DFT results

* Rb2SeCl4I2 (space group I4/mmm): r²SCAN+D4 mean electron mass 0.37 electron masses
* InLiK2Cl6 (space group No. 164): r2SCAN mean electron mass 0.63 electron masses
* PbTiScNaO6 (space group No. 146): PBEsol+U (remark: doubtful) mean electron mass 0.83 electron masses
* ordered Sb2Te2.75S0.25 (space group No. 6): r²SCAN+D3(BJ) mean electron mass 0.24 electron masses
* Cu2InAlS3Se (space group P1): LDA mean electron mass 0.12 electron masses
* Cd2RbCsP2 (space group No. 99): r2SCAN mean electron mass 0.26 electron masses
* HfZnSc2O6 (space group No. 146): LDA+U mean electron mass 1.45 electron masses
* CaWSe2O2 (space group I41): TASK mean electron mass 1.15 electron masses
* NaGeAs (space group R3m): PBEsol (remark: doubtful: the gap is so narrow that the bands may be inverted) mean electron mass 0.24 electron masses
* Pb2Li2Se3 (space group No. 12): PBEsol mean electron mass 0.19 electron masses
* PbMgSe2 (space group No. 164): optB88-vdW mean electron mass 0.28 electron masses
* SnGa2CdO6 (space group No. 164): TASK mean electron mass 0.34 electron masses
* InGeS3 (space group No. 12): mBJ mean electron mass 0.38 electron masses
* AlAg2BO4 (space group No. 82): PBEsol mean electron mass 0.37 electron masses
* AlGaB2N4 (space group No. 8): WC mean electron mass 0.72 electron masses
* AuCuGa2O4 (space group P-6m2): LDA+U (remark: doubtful: the gap is so narrow that the bands may be inverted) mean electron mass 0.41 electron masses
* LaSbO4 (space group No. 88): r2SCAN mean electron mass 0.48 electron masses
* KCP (space group No. 9): HSE06 (remark: doubtful) mean electron mass 1.16 electron masses
* Cd3BeTeS3 (space group No. 160): HSE12 mean electron mass 0.21 electron masses
* YSbO2F2 (space group No. 115): LDA mean electron mass 0.47 electron masses
* Na2ZnSnTe4 (space group I-4): r2SCAN (remark: doubtful) mean electron mass 1.05 electron masses
* Al3As2Bi (space group No. 44): r2SCAN (remark: doubtful) mean electron mass 0.32 electron masses
* GaCd2LiS4 (space group No. 121): AM05 mean electron mass 0.21 electron masses
* ordered In0.5Ga0.5I3 (space group No. 5): rVV10 mean electron mass 0.78 electron masses
* GaYCO (space group No. 166): PBEsol mean electron mass 0.53 electron masses
* NaKCs2OAt2 (space group No. 71): SG4 mean electron mass 0.29 electron masses
* Ag2SeI4 (space group No. 87): EV93 mean electron mass 0.80 electron masses
* Na2Al2OSe3 (space group C2): HSE06 mean electron mass 0.26 electron masses
* HfZnN2 (space group No. 122): GLLB-SC mean electron mass 0.47 electron masses
* Cs2ZrBrCl5 (space group Cm): PBEsol (remark: doubtful) mean electron mass 2.19 electron masses
* Al2CS (space group No. 115): TASK mean electron mass 0.27 electron masses
* TiSi3C4 (space group No. 38): r2SCAN (remark: doubtful) mean electron mass 0.56 electron masses